[r2SCAN meta-GGA] NaCaSiO3(OH) (P21): phonon free energy F_ph(50 K) = 103 meV per atom, phonon free energy F_ph(100 K) = 101 meV per atom, phonon free energy F_ph(200 K) = 93 meV per atom, phonon free energy F_ph(298 K) = 79 meV per atom, phonon free energy F_ph(600 K) = 4 meV per atom, phonon free energy F_ph(1000 K) = -145 meV per atom
[r2SCAN meta-GGA] Ba2SrTeO6 (#12): phonon free energy F_ph(50 K) = 55 meV per atom, phonon free energy F_ph(100 K) = 51 meV per atom, phonon free energy F_ph(200 K) = 37 meV per atom, phonon free energy F_ph(298 K) = 14 meV per atom, phonon free energy F_ph(600 K) = -94 meV per atom, phonon free energy F_ph(1000 K) = -293 meV per atom